First-principles data

formula; symmetry; theory; theoretical band gap Eg [eV]
Fe3Mo; P63/mmc, No. 194; DFT (PBEsol); 0.00